With r2SCAN meta-GGA, we obtain for germanium incorporated on the indium sublattice (GeIn) (site 4 of 6) in Ag<sub>2</sub>Au<sub>5</sub>In<sub>6</sub>Sb<sub>2</sub> (space group P1, No. 1) (1 out of 12) an a-axis length of 4.526 Å, a b lattice parameter of 6.613 Å, a unit-cell parameter c of 12.42 Å, an average bond length at the dopant site (10 nearest neighbors) of 3.082 Å and an atomic volume change ΔΩ/Ω<sub>0</sub> of -0.714 %.
Calculations on Cd substituting for Cu in MgHfNiCu (space group F-43m) (1 in 8) with r2SCAN meta-GGA yield a substitution energy of 0.7 eV.
With r2SCAN meta-GGA, we obtain for the (101) AuGaSe<sub>2</sub> surface (space group P4<sub>2</sub>/m, No. 84) (13.2 Å thick) a conduction band minimum below the vacuum level of 3.9 eV.
Calculations on arsenic incorporated on the sulfur sublattice (AsS) (site 1 of 4) in Cu<sub>3</sub>S<sub>8</sub>Ta<sub>2</sub>Tl<sub>3</sub> (space group P1, No. 1) (1 out of 16) with r2SCAN meta-GGA yield a substitution energy of 2.1 eV.